MgO (magnesium oxide) [Fm3̄m, No. 225], C_O center | DFT-HSE06 | magnitude of the C displacement from its lattice site for defect charge +6 1.77 Å